HSE06 at r²SCAN's lattice run on wurtzite gallium nitride, beryllium–indium defect pair (Beᵢ–In_Ga), charge +2, Cs symmetry finished: mean distance from Be to 3 N neighbours (for the defect's Be) = 1.660 Å
DFT (r2SCAN) run on wurtzite aluminum nitride, hafnium–beryllium defect pair (Hf_Al–Be_Al), charge +1, C1 symmetry finished: mean distance from Be to 3 N neighbours (for the defect's Be) = 1.709 Å, net spin moment = 1 μB